Simulation summary

crystal, space group, case, theory, remark, result
double perovskite NaLaMgWO6, P21, -, r2SCAN+U, -, density 6.44 g/cm³; energy above competing phases -27 meV/atom
rhombohedral Cr3MoO6, R3, -, r2SCAN+U, -, largest atomic moment 2.47 μB; magnetisation 0.00 T; lead of parallel spins over the best other order -86 meV per magnetic atom
rhombohedral TcPt4, R-3m, spin polarisation off, r2SCAN, -, volume 15 Å³ per atom
hexagonal Hf5In2B8, P-6m2, -, r2SCAN, -, density 10.73 g/cm³; cohesive energy 6.62 eV/atom; states at Fermi level 0.302 per eV per atom
AlAsSe3, C2/m, (001) surface, r2SCAN+D4, -, surface energy 0.1 J/m²
rhombohedral CeThO4, R-3m, -, HSE06, -, formation energy -3.7 eV per atom
Ta20C19, C2/m, -, r2SCAN, -, density 14.45 g/cm³; energy above competing phases 8 meV/atom; cohesive energy 8.48 eV/atom; states at Fermi level 0.28 per eV per atom
orthorhombic LiCuSnTe2, Pnma, -, r2SCAN+rVV10, -, volume 25 Å³ per atom
CaHgMo2O8, I-4, -, r2SCAN, -, net magnetic moment 0.0 μB per atom
triclinic MgCdZn2Be4Te8, P1, -, a search for surface states (r2SCAN), may differ on a face or cut of like energy, calculated reach of empty surface states into the gap 0.00 eV; calculated part of the gap that surface states fill 0.00 eV
Y2CSe, P63/mmc, (10-10) surface, r2SCAN, -, surface energy 1.0 J/m²
monoclinic NbMo3O11, Cm, -, r2SCAN+rVV10, -, net magnetic moment 0.0 μB per atom
triclinic Ca16AuTi15O48, P1, -, r2SCANh, -, calculated band gap 1.9 eV
tetragonal Cu2BeGeSe4, I-42m, -, "the study of doping limits (r2SCAN, against HSE06's band edges)", -, n-type doping limit below the conduction-band bottom 0.40 eV; p-type doping limit above the valence-band top -0.10 eV
monoclinic Ga2Ge2O7, P21/c, -, r2SCANh, -, calculated band gap 4.4 eV
BeCrO4, P3121, -, r2SCAN+rVV10, -, volume 12 Å³ per atom
monoclinic ScAg3Hg2, C2/m, -, r2SCAN, -, formation energy -0.2 eV per atom
rhombohedral NaCa3Hf4N8, R-3m, -, r2SCAN, -, calculated band gap 0.0 eV
RbAsS6, P21/m, -, r2SCAN+rVV10, -, calculated least direct gap 1.60 eV
(001)-oriented tetragonal Zr2TaCN2 surface, I4/mmm, sites: 1, "RPA, on RPBE's structures", -, adsorption energy of H in the RPA 0.09 eV
3BS (Pb4O2(SO4)(OH)2), -, -, HSE06, -, calculated least direct gap 4.04 eV; calculated band gap with spin-orbit coupling 3.60 eV
ZrAl2Ge, I4/mmm, compare: mixture, PBEsol, -, volume in PBEsol 17.04 Å³ per atom; formation energy in PBEsol -0.505 eV per atom
monoclinic Cs2LiMgAsSe, C2/m, -, HSE06, -, calculated least direct gap 2.36 eV; calculated band gap with spin-orbit coupling 2.25 eV
BaSrSb, I4/mmm, (001) surface, r2SCAN+rVV10, -, work function 1.6 eV
Li8Cd4InSn2SbTe16, P-4, -, HSE06, -, calculated band gap 1.0 eV
orthorhombic Zr4W3Re5, Amm2, -, r2SCAN, -, bulk modulus 249 GPa
monoclinic Hf2Zr2TiC3N2, C2/m, -, r2SCAN, -, shear modulus 193 GPa; Young's modulus 460 GPa
Ni4Pt7, P-1, (112) surface, r2SCAN, -, surface energy 1.7 J/m²
LiLa7Ta7IO32, P1, -, r2SCANh, -, calculated band gap 4.3 eV
tetragonal VO2F, P4/n, -, r2SCAN+rVV10, -, net magnetic moment 0.0 μB per atom
tetragonal LiAl2VN4, I-42m, -, r2SCAN, -, net magnetic moment 0.0 μB per atom
orthorhombic GaCrMo2O8, Immm, -, HSE06, -, net magnetic moment 0.0 μB per atom